Calculated properties

Cs4Na3Ac7O14 (space group P3m1) by r2SCAN, of the electrons alone, at long wavelengths -> index of refraction (n) 1.884, birefringence δ 0.137
NaSnP (space group P6_3mc) by r2SCAN, of the electrons alone, at long wavelengths -> index of refraction (n) 2.982, birefringence δ 0.702
BaAl2O4 (space group R3) by r2SCAN, of the electrons alone, at long wavelengths -> index of refraction (n) 1.657, birefringence δ 0.026 [expt.: BaAl2O4 (P63): refractive index 1.683 (at 589 nm)]
K2Nb2Si3O12 (space group P213) by PBEsol, of the electrons alone, at long wavelengths -> index of refraction (n) 1.913, birefringence δ 0.000
La2MgO4 (space group Cmce) by LDA, of the electrons alone, at long wavelengths -> index of refraction (n) 2.207, birefringence δ 0.116
α-LiAlO2 by r2SCAN, of the electrons alone, at long wavelengths -> index of refraction (n) 1.706, birefringence δ 0.048 [expt.: LiAlO2 (orthorhombic, Pna21): refractive index 1.615 (at 589 nm, greatest principal value)]
NaMgBN2 (space group I-4m2) by r2SCAN, of the electrons alone, at long wavelengths -> index of refraction (n) 1.808, birefringence δ 0.234
BaLa2S4 (space group I-42d) by r2SCAN, of the electrons alone, at long wavelengths -> index of refraction (n) 2.551, birefringence δ 0.024
orthorhombic NaBF4 by r2SCAN, of the electrons alone, at long wavelengths -> index of refraction (n) 1.324, birefringence δ 0.007 [expt.: refractive index 1.301 (at 589 nm, middle principal value)]
NaBaLuF6 (space group I-4) by r2SCAN, of the electrons alone, at long wavelengths -> index of refraction (n) 1.429, birefringence δ 0.015
BaY2Si3O10 (space group P4/mmm) by r2SCAN, of the electrons alone, at long wavelengths -> index of refraction (n) 1.937, birefringence δ 0.036
Be(CN)2 (space group P-43m) by r2SCAN, of the electrons alone -> index of refraction (n) 1.536, birefringence δ 0.000
delafossite CuInO2 (space group R-3m) by r2SCAN, of the electrons alone -> index of refraction (n) 2.234, birefringence δ 0.203
AlTh2SiN5 (space group Ima2) by r2SCAN, of the electrons alone, at long wavelengths -> index of refraction (n) 2.690, birefringence δ 0.014
KCu2GaS3 (space group Ama2) by r2SCAN, of the electrons alone -> index of refraction (n) 2.654, birefringence δ 0.114
BaLaAgTe3 (space group Cmcm) by r2SCAN, of the electrons alone, at long wavelengths -> index of refraction (n) 2.719, birefringence δ 0.141
CaPb2F6 (space group P-3m1) by r2SCAN, of the electrons alone, at long wavelengths -> index of refraction (n) 1.695, birefringence δ 0.013
AuScO2 (space group R-3m) by r2SCAN, of the electrons alone, at long wavelengths -> index of refraction (n) 2.574, birefringence δ 0.269
La2MgTiO6 (space group Pmma) by r2SCAN, of the electrons alone, at long wavelengths -> index of refraction (n) 2.219, birefringence δ 0.058
CaZn2P2 (space group P-3m1) by r2SCAN, of the electrons alone, at long wavelengths -> index of refraction (n) 3.107, birefringence δ 0.066
spinel SnGe2N4 by r2SCAN, of the electrons alone, at long wavelengths -> index of refraction (n) 2.623, birefringence δ 0.000
LiBF4 (space group Cmcm) by r2SCAN, of the electrons alone -> index of refraction (n) 1.356, birefringence δ 0.002
CsKCl2F2 (space group I4mm) by r2SCAN, of the electrons alone, at long wavelengths -> index of refraction (n) 1.582, birefringence δ 0.355
KLiBe2F6 (space group I4_1/a) by r2SCAN, of the electrons alone, at long wavelengths -> index of refraction (n) 1.334, birefringence δ 0.004